Simulation summary

Crystal & Case & Method & Remark & Result \\
\hline
m-hafnium oxide & La-on-Hf substitution neighboring a Zr-on-Hf substitution, charge -1, atom: Zr with 7 O at 1.97 to 2.26 Å, part of the defect & HSE06 ΔSCF on r2SCAN geometries & such values missed their lab check, which had only other elements & Zr 3d core-level binding energy shift relative to substitutional Zr on the Hf site in charge state 0 -0.37 eV \\
baddeleyite (zirconia) & Cl-on-O substitution neighboring a Mg-on-Zr substitution, charge -1, on the O site with 3 Zr at 2.05 to 2.16 Å, atom: Zr with 6 O at 2.05 to 2.26 Å and 1 Cl at 2.54 Å, 2.5 Å from the defect & HSE06 ΔSCF on r2SCAN geometries & such values missed their lab check, which had only other elements & binding-energy shift of the Zr 3d photoemission peak from its position in the defect-free material -0.18 eV \\
orthorhombic Hf0.5Zr0.5O2(100) on amorphous SiO2 & Zr atom (bonded to 6 O at 1.99 to 2.26 Å; 2.1 Å from the defect's centre; 4.1 Å into the orthorhombic Hf0.5Zr0.5O2 from the interface) at an O vacancy (charge 0; 5.9 Å into the orthorhombic Hf0.5Zr0.5O2 from the interface) in a stack & r2SCAN ΔSCF on HSE06 geometries & atoms' shifts narrowly missed their lab check; one small model of the interface; the alloy is an ordered stand-in & Zr 3d core-level shift relative to the same atom in the defect-free structure -0.89 eV \\
zircon-type ZrSiO$_4$ & P-on-Si substitution neighboring an O vacancy, charge +1, atom: Zr with 7 O at 2.06 to 2.27 Å, 2.2 Å from the defect & HSE06 ΔSCF on r2SCAN geometries & such values missed their lab check, which had only other elements & binding-energy shift of the Zr 3d photoemission peak from its position in the defect-free material 0.40 eV \\
a-ZrO$_2$/a-Al$_2$O$_3$ stack & Zr atom (bonded to 6 O at 2.00 to 2.64 Å and 1 Al at 2.89 Å; 1.8 Å from the defect's centre; 0.3 Å into the amorphous ZrO2 from the interface) at an O vacancy (charge 0; 0.5 Å into the amorphous Al2O3 from the interface) in a stack & HSE06 ΔSCF & atoms' shifts narrowly missed their lab check; one small model of the interface & Zr 3d core-level shift relative to the same atom in the defect-free structure -0.89 eV \\